Simulation summary

a free-standing (101) film of 6 cation layers cut from rutile (P42/mnm) GeO2, 2×1 cell, with 2 HF taken up on each face per 46 Å² cell | r²SCAN+rVV10 (remark: not checked against measurements) | bulk-referenced out-of-plane strain between cation planes 1 and 2 (labeled from the surface, two-face average) -0.9 % | bulk-referenced out-of-plane strain between cation planes 2 and 3 (labeled from the surface, two-face average) 0.3 % | bulk-referenced out-of-plane strain between cation planes 3 and 4 (labeled from the surface, two-face average) -0.2 %